DFT results

r²SCAN gives Co3YB2 in P6/mmm (under 20 GPa pressure) a relative volume variation of -7.435 %.
HISS predicts that Zr3NbC4 in Pmmm (same cell size and shape as NbTi3C4) has a computed Eg of 0.00 eV.
HSE predicts that Cd5Se4Te in R-3m has a volume per atom of 24.0 Å³/atom.
GGA-PBEsol predicts that AlIn3PSb3 in Amm2 has a lowest zone-center optical phonon frequency (negative if imaginary) of 34.06 cm-1.
PET-MAD-S 1.6 (machine-learned potential) gives K2RbFrOI2 in I4mm a lowest zone-center optical phonon frequency (negative if imaginary) of 32.74 cm-1.
WC gives Cd3MgSe4 in I-42m a volume per atom of 27.5 Å³/atom.
r²SCAN predicts that Al2Y in I4/mmm has a formation energy from the elements of -0.27 eV atom⁻¹. In experiments on Al2Y (Fd-3m), the formation enthalpy is -151 kJ/mol (298 K).
PET-OMAD-S (machine-learned potential) predicts that AlCu2Rh in P4/mmm has a formation energy from the elements of -0.45 eV atom⁻¹.